O interstitial (O_i) near the interface, o-Hf0.5Zr0.5O2(100) on a-SiO2, 1.0 Å into the amorphous SiO2 from interface 2, bonded to 1 O at charge +2, bonded to 1 Hf + 1 Si at charge -2; HISS (remark: one site in one model; a metastable level in HSE06; includes a wider rearrangement of the stack; the same calculation in HSE06 missed its lab check); defect charge transition energy (+1/0) above the valence band edge of orthorhombic Hf0.5Zr0.5O2 3.43 eV
O vacancy with added NH near the interface of orthorhombic Hf0.5Zr0.5O2(100) on amorphous Al2O3, 0.0 Å into the amorphous Al2O3 from interface 1; r2SCAN meta-GGA (remark: one site in one model; the glass itself may hold the carrier; the passivant doesn't stay bonded at the defect; the same calculation in HSE06 missed its lab check); defect charge transition energy (+4/+3) above the valence band edge of orthorhombic Hf0.5Zr0.5O2 0.58 eV; defect charge transition energy (+3/+2) above the valence band edge of orthorhombic Hf0.5Zr0.5O2 0.94 eV